Simulation summary

We ran r²SCAN on Co2AgSn4(10-11) surface [R-3m] (7.1 Å film) and found that its density of states within about 0.2 eV of the Fermi energy is 0.631 states/eV per atom.

When a (010) slab of UAs2 (uranium diarsenide) [Pnma] (7.6 Å film) is calculated with r²SCAN, the density of states within about 0.2 eV of the Fermi energy is 0.610 states/eV per atom, the electron spin polarization in an energy window around E_F is 92.90 % and the largest atomic spin magnetic moment is 2.227 μ_B.

We ran PBEsol on a (001) slab of RhPt3In (about 8 Å thick ({110} on the underlying tetragonal axes)) and found that its density of states within about 0.2 eV of the Fermi energy is 1.117 states/eV per atom.

When Ca4Mg(001) surface [P-421c] (7.7 Å film) is calculated with LDA, the density of states within about 0.2 eV of the Fermi energy is 1.321 states/eV per atom.

We ran PBEsol+SOC on TiAgAl2 [I-4m2] and found that its density of states within about 0.2 eV of the Fermi energy is 0.770 states/eV per atom, its Fermi-surface average of v_F is 3.746 10⁵ m/s, its Hill-averaged shear modulus G_H is 53.84 GPa, its Young's modulus (Voigt–Reuss–Hill average) is 139.6 GPa, its c11 is 170.4 GPa and its c12 is 95.83 GPa.

When Ti4AuC2Sb [P-6m2] is calculated with r2SCAN+SOC, the density of states within about 0.2 eV of the Fermi energy is 0.551 states/eV per atom.

When a (001) slab of PdPS (palladium phosphide sulfide) [P213] (5.8 Å film) is calculated with rMS-RPBEl, the density of states within about 0.2 eV of the Fermi energy is 0.347 states/eV per atom.

When SrNi4Sn2(101) surface [I4/mcm] (8.2 Å film) is calculated with HSE06, the density of states within about 0.2 eV of the Fermi energy is 0.406 states/eV per atom.

When Au2SnBi2 [P21/m] is calculated with HSE06 (remark: doubtful), the density of states within about 0.2 eV of the Fermi energy is 0.305 states/eV per atom.

We ran PBEsol on Ni2AgSn4(0001) surface [R-3m] (8.8 Å film) and found that its density of states within about 0.2 eV of the Fermi energy is 0.663 states/eV per atom.

We ran r²SCAN on Mg4GaSn5 [P4/mmm] and found that its density of states within about 0.2 eV of the Fermi energy is 0.406 states/eV per atom.

When the (10-10) surface of Mg3Y2Cu [P63/mmc] (15.2 Å film) is calculated with r2SCAN+SOC, the density of states within about 0.2 eV of the Fermi energy is 0.837 states/eV per atom.

When Cu7Al3(110) surface [C2/m] (7.1 Å film) is calculated with PBEsol, the density of states within about 0.2 eV of the Fermi energy is 0.281 states/eV per atom.

When AgAuPdSn [F-43m] is calculated with r²SCAN, the density of states within about 0.2 eV of the Fermi energy is 0.335 states/eV per atom and the Fermi-surface average of v_F is 9.989 10⁵ m/s.

When Ta2Rh3(100) surface [Fdd2] (9.4 Å film) is calculated with r²SCAN, the density of states within about 0.2 eV of the Fermi energy is 0.849 states/eV per atom.

We ran r²SCAN on the (001) surface of Co2Ag2Cu [C2/m] (5.5 Å film) and found that its density of states within about 0.2 eV of the Fermi energy is 0.556 states/eV per atom, its electron spin polarization in an energy window around E_F is -45.43 % and its largest atomic spin magnetic moment is 2.076 μ_B.